[BEEF-vdW] CuAg3Mo2Te8 (space group F222), +2% biaxial strain in the (010) plane: calculated minimum direct band gap = 0.268 eV
[PBEsol] La2AsBi (space group P4/mmm), on the lattice of Y2AsBi: C33 = 287.2 GPa, C44 = 15.89 GPa, Hill-averaged Poisson ratio = 0.332, longitudinal wave velocity of the polycrystalline aggregate = 4.468 km s⁻¹, polycrystalline shear wave velocity = 2.240 km s⁻¹, Debye characteristic temperature from elastic data = 248.9 K
[GLLB-SC] wurtzite MgSe (space group P63mc): mh* (harmonic average over directions) = 0.695 m_e
[rMS-RPBEl] Cd2SnS2Te (space group I4/mmm): formation energy per atom = -0.26 eV/atom
[PET-OMAD-S (machine-learned potential)] AuAg2Bi4 (space group C2/m): average volume per atom = 25.4 Å^3/atom
[r2SCAN] Al2Ti2O7 (space group C2/c), +0.75% uniaxial strain along [001]: calculated minimum direct band gap = 4.181 eV
[LDA] IrNiCoCu (space group P3m1): mean density of states in a window of roughly ±0.2 eV centred on EF = 1.190 states/eV per atom, avg. Fermi velocity vF = 2.484 10⁵ m/s, near-EF spin polarization = -27.40 %, largest local spin magnetic moment μ_spin = 1.611 Bohr magnetons
[LDA] CrTe2, sheet: magnetic moment = 0.76 μB/atom
[r2SCAN] Hf2VIn (space group P4/mmm), -0.5% biaxial strain in the (001) plane: reflectivity R(λ = 589 nm) = 49.07 %, 589 nm refractive index = 4.218, Im(ñ) at 589 nm = 2.429, 193 nm refractive index = 1.076, Im(ñ) at 193 nm = 2.086
[HSE06] GdY3Cu2O8 (space group Amm2), +2% uniaxial strain along [010] (remark: doubtful): largest local spin magnetic moment μ_spin = 6.841 Bohr magnetons
[PBEsol] MnVO4 (space group Pmc2_1): mean density of states in a window of roughly ±0.4 eV centred on EF = 0.568 states/eV per atom, near-EF spin polarization = -8.92 %, largest local spin magnetic moment μ_spin = 2.549 Bohr magnetons
[TM] Cd4SeTe3 (space group P3m1), on the lattice of Cd4STe3: calculated energy band gap = 0.67 eV
[LDA] Ga4Se3S (space group P6_3mc): calculated energy band gap = 0.90 eV
[PBEsol] Co2Pd3Fe (space group Pmm2), -1.5% uniaxial strain along [001], other dimensions held: average nearest-neighbor distance ⟨dNN⟩ = 2.523 Å, shortest Co–neighbor distance in the first coordination shell = 2.483 Å, distance from Co to its farthest first-shell neighbor = 2.834 Å
[PBEsol] Na2MgSnS4 (space group I-42m): C33 = 111.9 GPa, C44 = 6.30 GPa, Hill-averaged Poisson ratio = 0.333, longitudinal wave velocity of the polycrystalline aggregate = 3.939 km s⁻¹, polycrystalline shear wave velocity = 1.971 km s⁻¹, Debye characteristic temperature from elastic data = 237.9 K
[PBEsol] La8Zn6AlTl (space group Fmm2): mass density = 6.679 g/cm^3, average nearest-neighbor distance ⟨dNN⟩ = 2.799 Å, a = 8.751 Å, lattice parameter b = 9.389 Å, c lattice constant = 21.00 Å, average of the 2 shortest interatomic distances from the Zn site = 2.552 Å